Calculated properties

With DD-RSH-CAM, we obtain for an arsenic substitutional on fluorine in cubic CaF₂ (remark: a lower state may be missing; an unsure finite-size correction; the carriers may be the host's own; a charge may not be stable; the host's gap may be too wide) a (+6/+4) thermodynamic transition level above the valence band edge of 3.02 eV and a (+6/+4) thermodynamic transition level below the conduction band edge of 10.32 eV.
With r2SCAN+rVV10+SOC, we obtain for ruthenium ad-atom on a free-standing single sheet of hexagonal BN (remark: such values missed their lab check) a (+1/0) thermodynamic transition level above the valence band edge of 0.66 eV, a position of the +1/0 defect transition level relative to E_vac of -5.38 eV, a (0/-1) thermodynamic transition level above the valence band edge of 4.10 eV and a position of the 0/-1 defect transition level relative to E_vac of -1.94 eV.
Calculations on W on Si's site in diamond cubic Si (space group Fd-3m) (net spin 2 μB at charge 0 and 1 μB at charge -1) with HISS (remark: this method missed its lab check) yield a (0/-1) thermodynamic transition level above the valence band edge of 1.42 eV and a (0/-1) thermodynamic transition level below the conduction band edge of 0.00 eV.
Calculations on a hydrogen substitutional on selenium in γ-InSe (on the 3a site with 3 In neighbours at a mean 2.65 Å) with DD-RSH-CAM (remark: this method missed its lab check) yield a (+1/-1) thermodynamic transition level above the valence band edge of 0.88 eV and a (+1/-1) thermodynamic transition level below the conduction band edge of 0.57 eV.